Simulation summary

[r2SCAN meta-GGA] Ti8NbGa2SbH3 (space group P4/mmm, no. 123): density = 6.00 g/cm³, energy above competing phases = 42 meV/atom, cohesive energy = 4.38 eV/atom, states at Fermi level = 0.72 per eV per atom
[a model fitted to full electron-phonon transport (PBEsol, on bands fitted to HSE06's, with spin-orbit coupling)] HfI2 (space group P63/mmc, no. 194), carriers: holes: best power factor with holes, as a mean over directions, by a model fitted to full matrix elements = 160 μW/(cm K²)
[MPB, on r2SCAN with the gap of G0W0@r2SCAN] MgZnAl2Sb2Te2 (space group P21, no. 4), gap: G0W0, wavelength: 633, height: 127: least pitch of two waveguides at 633 nm = 550 nm
[HSE06 hybrid DFT] GaAlTeO6 (space group Cmmm, no. 65): net magnetic moment = 0.00 μB per atom